Computed values

[r2SCAN+rVV10] O-precovered Ru(0001) (0.25 ML, hcp sites, 2×2), P atom (bonded to 3 Cl, and to Ru of the surface) of intact adsorbed PCl3, coverage 0.99 per nm² (remark: at best metastable, as a reacted form is lower): d(P–Cl) = 2.06 Å, d(P–Ru_surf) = 2.22 Å, height above the topmost non-hydrogen atom of the adsorbate-free surface = 1.1 Å